BaSc2Pt2 in I4/mmm
functional: r2SCAN
unscreened plasma energy of the conduction electrons: 2.79 eV
lowest unscreened intraband plasma energy over electric-field directions: 2.34 eV
position of the lowest plasmon resonance: 9.18 eV
−ε′/ε″ (633 nm): 0.43
αs (opaque sample): 47 %
fraction of daylight transmitted by a 10-nm-thick film: 42 %

Ti3AgC in Pm-3m
functional: r2SCAN
unscreened plasma energy of the conduction electrons: 2.77 eV
position of the lowest plasmon resonance: 14.34 eV
αs (opaque sample): 48 %
fraction of daylight transmitted by a 10-nm-thick film: 18 %
average interband ε₂ between 800 and 2500 nm: 20

Ga3Al8 in C2/m
functional: r2SCAN
unscreened plasma energy of the conduction electrons: 11.14 eV
lowest unscreened intraband plasma energy over electric-field directions: 10.86 eV
position of the lowest plasmon resonance: 15.17 eV
−ε′/ε″ (633 nm): 2.1
αs (opaque sample): 9 %
fraction of daylight transmitted by a 10-nm-thick film: 7 %

Sr3Mg7Pd4 in C2/m
functional: r2SCAN
unscreened plasma energy of the conduction electrons: 4.09 eV
lowest unscreened intraband plasma energy over electric-field directions: 3.63 eV
position of the lowest plasmon resonance: 7.80 eV
−ε′/ε″ (633 nm): 1.4
αs (opaque sample): 26 %
fraction of daylight transmitted by a 10-nm-thick film: 42 %

Rh3In2Sb in Cmcm
functional: r2SCAN
unscreened plasma energy of the conduction electrons: 4.23 eV
lowest unscreened intraband plasma energy over electric-field directions: 2.94 eV
position of the lowest plasmon resonance: 14.23 eV
−ε′/ε″ (633 nm): 0.35
αs (opaque sample): 40 %
fraction of daylight transmitted by a 10-nm-thick film: 31 %

HfNi7P2 in I4/mmm
functional: r2SCAN
unscreened plasma energy of the conduction electrons: 3.64 eV
lowest unscreened intraband plasma energy over electric-field directions: 2.50 eV
position of the lowest plasmon resonance: 8.41 eV
−ε′/ε″ (633 nm): 0.14
αs (opaque sample): 43 %
fraction of daylight transmitted by a 10-nm-thick film: 21 %

Nb5S4 in I4/m
functional: r2SCAN
unscreened plasma energy of the conduction electrons: 3.11 eV
lowest unscreened intraband plasma energy over electric-field directions: 2.61 eV
position of the lowest plasmon resonance: 22.55 eV
αs (opaque sample): 44 %
fraction of daylight transmitted by a 10-nm-thick film: 24 %
width of the photon-energy range with hyperbolic dispersion: 0.00 eV

YPd2In in Fm-3m
functional: r2SCAN
unscreened plasma energy of the conduction electrons: 5.91 eV
position of the lowest plasmon resonance: 12.04 eV
−ε′/ε″ (633 nm): 1.5
αs (opaque sample): 33 %
fraction of daylight transmitted by a 10-nm-thick film: 62 %
average interband ε₂ between 800 and 2500 nm: 32

Zr6CN3 in R3
functional: r2SCAN
unscreened plasma energy of the conduction electrons: 2.58 eV
position of the lowest plasmon resonance: 14.61 eV
αs (opaque sample): 50 %
fraction of daylight transmitted by a 10-nm-thick film: 37 %
width of the photon-energy range with hyperbolic dispersion: 0.00 eV
average interband ε₂ between 800 and 2500 nm: 28

Ti4Ir3Pd in Pmma
functional: r2SCAN
unscreened plasma energy of the conduction electrons: 3.29 eV
lowest unscreened intraband plasma energy over electric-field directions: 2.80 eV
position of the lowest plasmon resonance: 12.14 eV
αs (opaque sample): 42 %
fraction of daylight transmitted by a 10-nm-thick film: 22 %
width of the photon-energy range with hyperbolic dispersion: 0.00 eV

SrAu4Cd2 in I4/mmm
functional: r2SCAN
unscreened plasma energy of the conduction electrons: 5.42 eV
lowest unscreened intraband plasma energy over electric-field directions: 5.17 eV
−ε′/ε″ (633 nm): 0.45
αs (opaque sample): 33 %
fraction of daylight transmitted by a 10-nm-thick film: 22 %
width of the photon-energy range with hyperbolic dispersion: 0.00 eV

La2Pd6B in R-3m
functional: r2SCAN
unscreened plasma energy of the conduction electrons: 3.02 eV
lowest unscreened intraband plasma energy over electric-field directions: 2.73 eV
position of the lowest plasmon resonance: 11.29 eV
αs (opaque sample): 49 %
fraction of daylight transmitted by a 10-nm-thick film: 28 %
width of the photon-energy range with hyperbolic dispersion: 0.00 eV